Simulation summary

We ran r²SCAN on Ag5SeF4 (I4/m, #87) and found that its crystal density is 7.31 g/cm³.

We ran r2SCAN+rVV10 on PdC10N2H10I2 (C2/m, #12) and found that its N-site V_zz is -4.27 ×10²¹ V/m², its EFG asymmetry parameter η at the N site is 0.12, its abs(C_Q) for N is 2.11 MHz, its highest ν_NQR(N) is 1.65 MHz, its I-site V_zz is 55.0 ×10²¹ V/m² and its EFG asymmetry parameter η at the I site is 0.08.

We ran HSE06 on rhodium(III) bromide (P-31c, #163) and found that its calculated minimum direct energy gap is 2.62 eV and its calculated E_g^SOC is 2.57 eV.

We ran r²SCAN on GaHo3O6 (Cmc21, #36) (remark: 4f levels left out) and found that its linear pressure coefficient of E_g is 22.0 meV/GPa, its calculated band gap volume deformation potential is -3.50 eV, its calculated hydrostatic deformation potential of the lowest direct gap (dE/d ln V) is -3.96 eV and its bulk modulus under hydrostatic loading is 159 GPa.